Calculated properties

crystal & space group & system & method & remark & result \\
\hline
cubic Br6 K2 V1 & Fm-3m, cubic & Va_K⁰ defect, pure-element reservoirs, 36-atom supercell & mBEEF & doubtful: it includes the strain energy of another functional's geometry & formation energy E_f 4.12 eV \\
monoclinic Ag1 Au3 Sn1 & C2/c, monoclinic & Va_Sn⁰ defect, supercell size: 30 atoms & r2SCAN & doubtful: this method may have relaxed the cell to another structure than the given one & DOS near EF (about ±0.4 eV) 0.296 states/eV per atom \\
trigonal F6 Mo1 Na2 & P-31m, trigonal & - & r2SCAN & - & net magnetization 0.22 Bohr magnetons per atom \\
Cu1 Ru1 & - & slab model of the (11-20) surface, about 8 Å thick, with manganese in place of the outermost ruthenium & PBEsol & - & avg. NN distance rNN 2.511 Å; thickness excluding van der Waals radii 6.430 Å; nearest-neighbour distance from a substitution site to the rest of the slab 2.583 Å \\
orthorhombic As3 Fe5 Sb1 & Imm2, orthorhombic & - & PBEsol & - & theoretical bandgap energy 0.00 eV \\
SrSeO3 & Pnma & (100) surface, 6.2 Å film & r2SCAN & - & conduction band minimum below the vacuum level 0.90 eV \\
tetragonal Cd2 Ga1 Li1 S4 & I-42m, tetragonal & - & PBEsol & - & static relative permittivity 8.8 \\
tetragonal B2 La2 N3 Ni2 Y1 & I4/mmm, tetragonal & - & PBEsol & - & DOS near EF (about ±0.2 eV) 0.423 states/eV per atom; isotropic shear modulus μ (Hill approximation) 77.46 GPa; polycrystalline Young's modulus (Hill) 201.4 GPa; elastic modulus C11 252.3 GPa; elastic modulus C12 110.6 GPa; elastic modulus C13 136.8 GPa \\
orthorhombic Fe1 P1 Zr1 & Pnma, orthorhombic & - & MACE-MPA-0 (machine-learned potential) & - & isotropic shear modulus μ (Hill approximation) 95.24 GPa; polycrystalline Young's modulus (Hill) 244.3 GPa; Hill-averaged Poisson ratio 0.282; vL (polycrystal) 6.665 km/s; polycrystalline shear wave velocity 3.670 km/s; Debye temperature from elastic constants 506.0 K \\
La2YSb2 & P4/mbm & - & r2SCAN & - & unit cell dimension a 8.476 Å; cell parameter along the c axis 4.440 Å \\
tetragonal Al2 Ir2 La1(1 0 0) surface & P4/nmm, tetragonal & d_slab = 8.5 Å & r2SCAN & - & theoretical bandgap energy 0.00 eV \\
cubic Ca6 N1 S1 Sn2 & Fm-3m, cubic & Sr_Ca defect, site fraction 1/18 & LDA & - & DOS near EF (about ±0.4 eV) 0.522 states/eV per atom \\
monoclinic Cd3 S4 Zn1 & Cc, monoclinic & - & r2SCAN & - & unit cell dimension a 14.10 Å; lattice parameter b 8.143 Å; cell parameter along the c axis 7.026 Å \\
triclinic C7 Hf5 Ti2 & P-1, triclinic & Ta_Hf defect (site 3 of 3), site fraction 1/10 & MS-PBEl & doubtful: it includes the strain energy of another functional's geometry & substitution energy 0.38 eV \\
ε-FeSi-type NiSi & - & - & optPBE-vdW & - & DOS near EF (about ±0.2 eV) 0.357 states/eV per atom \\
monoclinic Au5 Pd7(1 0 0) surface & C2/m, monoclinic & d_slab = 12.8 Å & EAM (force field) & - & γ_surf 1.28 J/m² \\
tetragonal Ag5 Pt1 & P4/mmm, tetragonal & Va_Ag⁰ defect (site 2 of 3), Pt-rich case, periodic cell with 24 atoms & PBEsol & - & formation energy E_f 0.98 eV \\
tetragonal Ag2 K1 Sb1 Se4 & I-42m, tetragonal & - & MS1 & doubtful: it includes the strain energy of another functional's geometry & formation energy -0.38 eV atom⁻¹ \\
Hf3 Pt1 S8 & - & Va_S⁰ defect (site 2 of 4) in a sheet, pure-element reservoirs, 36-atom supercell & HSE06 & doubtful: it includes the strain energy of another functional's geometry & formation energy E_f 2.72 eV \\
MgCd2Se3 & P-3m1 & (11-20) surface, 7.9 Å film & MS0 & - & ionization potential 5.24 eV \\
Cu3BiS4 & P-43m & - & optPBE-vdW & - & theoretical bandgap energy 0.00 eV \\
monoclinic C4 Hf2 Nb1 V1(0 1 0) surface & C2/m, monoclinic & d_slab = 6.3 Å & r2SCAN & - & theoretical bandgap energy 0.00 eV \\
tetragonal Ag1 Ba2(1 0 1) surface & I4/mmm, tetragonal & d_slab = 11.7 Å & PBEsol+D3(BJ) & doubtful: it includes the strain energy of another functional's geometry & γ_surf 0.72 J/m² \\
Al1 Co2 Ga1 & - & slab model of the (110) surface, ~8 Å thick & PBEsol & - & DOS near EF (about ±0.2 eV) 0.792 states/eV per atom \\